isolated Zn atom on substrate-free 1T-ZrS₂ single layer with a cross-layer S vacancy pair on nearest-neighbour top and bottom sites | RPBE on r2SCAN+rVV10 geometries (remark: not checked against measurements; the empty opening is metastable) | through-sheet diffusion barrier from where the atom lands 0.96 eV
gas-phase reaction Ru(OH)₃⁻ → Ru(OH)₂ + OH⁻ | ωB97M-V//ωB97X-D3(BJ) (remark: not checked against measurements; a ground state's spin is unsure) | energy change on dissociation at 0 K 2.70 eV
the gas-phase dissociative ionization e⁻ + POCl3 → POCl2 + Cl⁺ + 2 e⁻ | CCSD(T)//ωB97X-D3(BJ) (remark: not checked against measurements) | 0 K thermochemical threshold energy 16.58 eV
amorphous InGaZnO_x (In/Ga/Zn molar ratio 2/2/1), Zn atom (bonded to 5 O; 2.47 Å from the defect) at interstitial H (charge -1; as a hydroxyl; nearest metals Zn at 2.5 Å, Ga at 2.5 Å, In at 2.8 Å, Zn at 2.8 Å and In at 3.0 Å) | r2SCAN (remark: not checked against measurements; a learned potential made the glass; metals trap two of the electrons, and in HSE06 such forms are almost never as stable as charge +1; without the cell's charged background, about 0.2 eV higher per unit of positive charge; with the core hole its sign may differ) | initial-state Zn 1s binding energy relative to the average for zinc in the defect-free film 0.26 eV | initial-state ΔBE(Zn 1s) vs. the same atom without the defect 0.21 eV
cubic zinc-blende GaN with 8.33% of the cations substituted by Zn and 8.33% by Hf, stress-free, one quasi-random Ga40Zn4Hf4N48 cell | HSE06 on r2SCAN+rVV10 geometries (remark: this method missed its lab check) | computed bandgap (counting any defect levels) 2.59 eV
Bi-doped antipolar orthorhombic Pbca ZrO₂ with 12.5% Bi on the cation sites and 3.12% charge-compensating O vacancies on the O sites, stress-free, one quasi-random Zr28Bi4O62 cell | r2SCAN+rVV10 | mean net Bader charge of Bi 1.98 e | mean net Bader charge of Zr 2.68 e | mean net Bader charge of O -1.34 e
single Mg-for-Al substitution in the surface plane of Al₃Sc(111) with mixed Al/Sc termination | rev-vdW-DF2 | height of the magnesium atom over the uppermost atoms of the pristine surface 0.26 Å | Mg off-centering distance 0.26 Å | Mg–Al nearest-neighbour distance 2.93 Å | Mg–Sc nearest-neighbour distance 2.99 Å | AIM atomic charge q_Mg 1.15 e | maximum atomic displacement d_max in the host 0.08 Å
monoclinic hafnium oxide, O self-interstitial, net spin 1 μB at charge -1 and 0 μB at charge -2 | HSE06 (remark: one charge is never the lowest (negative U); such barriers missed their lab check, and real ones can be far lower) | classical electron trapping barrier from configuration-coordinate potential energy curves, defect charge -1 before capture 0.34 eV | ΔEb for e⁻ capture (Marcus), initial charge state -1 0.51 eV